Calculated properties

Within DFT (PBEsol), a neutral indium-site vacancy (VIn) (site 2 of 2) in Cu4In3GaO8 in P-3m1 (48-atom supercell, referenced to the pure elements) is found to have a formation energy of 6.1 eV.
Within SevenNet-l3i5 (machine-learned potential), a neutral aluminum-site vacancy (VAl) in B8 aluminum arsenide (72-atom cell, As-rich growth conditions) is found to have a formation energy of 0.4 eV.
Within PET-OMat-S (machine-learned potential), a neutral selenium-site vacancy (VSe) (site 2 of 2) in Cd4HgSe2Te3 in Imm2 (30-atom supercell, referenced to the pure elements) is found to have a formation energy of 2.4 eV.
A neutral strontium-site vacancy (VSr) in Sr2AsH in P4/mmm (32-atom supercell, referenced to the pure elements) was studied in SevenNet-0 (machine-learned potential), where its formation energy equals 1.9 eV.
Within r2SCAN meta-GGA, a neutral W vacancy in WCrO4 in P-421m (24-atom cell, from the pure elements) (remark: doubtful: it includes the strain energy of another functional's geometry) is found to have a formation energy of 4.8 eV.
A neutral sulfur-site vacancy (VS) (site 3 of 3) in ordered CdS0.875Se0.125 in Cmmm (32-atom supercell, referenced to the pure elements) was studied in DFT (PBEsol), where its formation energy equals 2.1 eV.
A neutral germanium-on-carbon antisite (GeC) in Ge3C in P6_3mc (32-atom cell, C-rich growth conditions) was studied in DFT (PBE) (remark: doubtful: it includes the strain energy of another functional's geometry), where its formation energy equals -1.8 eV.
A neutral tungsten-site vacancy (VW) in tungstenite (tungsten disulfide) in P6_3/mmc (+2.4% biaxial (0001) strain, 24-atom supercell, W-rich conditions) was studied in r2SCAN+D3(BJ) (remark: doubtful), where its formation energy equals 6.5 eV.
A neutral potassium interstitial (K_i) in K2Ag2SeTe in P4mm (24-atom supercell, referenced to the pure elements) was studied in DFT (PBE) (remark: doubtful: it includes the strain energy of another functional's geometry), where its formation energy equals 2.2 eV.
Within SevenNet-0+D3(BJ) (machine-learned potential), a neutral oxygen interstitial (O_i) in HfZrGe2O8 in I-4 (24-atom supercell, referenced to the pure elements) is found to have a formation energy of 2.1 eV.
Within EAM (force field), a neutral Ni interstitial in Ni in Fm-3m (27-atom cell, from the pure elements) is found to have a formation energy of 6.5 eV.
Within DFT (PBE), neutral hydrogen in an interstitial position (H_i) in 2H-molybdenum ditelluride (24-atom cell, Te-rich growth conditions) (remark: doubtful: it includes the strain energy of another functional's geometry) is found to have a formation energy of 0.7 eV.
A neutral Nb vacancy in LuNbO4 in P2/c (24-atom cell, from the pure elements) was studied in r2SCAN meta-GGA, where its formation energy equals 17.4 eV.
Within DFT (PBEsol), a neutral silicon-site vacancy (VSi) (site 2 of 2) in diplatinum silicide in P31m (27-atom cell, Si-rich growth conditions) is found to have a formation energy of 3.0 eV.
Within DFT (PBEsol), a neutral oxygen-site vacancy (VO) in zinc aluminate spinel in Fd-3m (28-atom supercell, referenced to the pure elements) is found to have a formation energy of 5.8 eV.
Within DFT (PBE), a neutral copper-site vacancy (VCu) in 2H-copper aluminum oxide in P6_3/mmc (32-atom supercell, referenced to the pure elements) is found to have a formation energy of 1.1 eV.